DFT results

adsorbate-free Mo(110), surface Mo atom (bonded to 10 Mo, and to Si of the adsorbate; level with the adsorbate-free surface's top heavy atom; one of 2 alike) beside the adsorbed product of the step SiMe3* → SiMe2* + Me* (earlier: SiMe3(NMe2) dissociates at its bond to NMe2), coverage 0.89 per nm² by r2SCAN on r2SCAN+rVV10 geometries (remark: the product may have lower forms) → Q_Bader of Mo (ground state) -0.02 e, q_Bader(Mo) with the core hole (hole charge included) -0.49 e